First-principles data

compound & method & remark & result \\
\hline
a-Si0.51Mg0.23Al0.21Ti0.05O1.665 & r2SCAN with HSE06's shift & a learned potential made the glass & index of refraction at 633 nm 1.593 \\
a-Zr0.55Hf0.4Al0.05O1.975 & r2SCAN & a learned potential made the glass & static relative permittivity 22.5 \\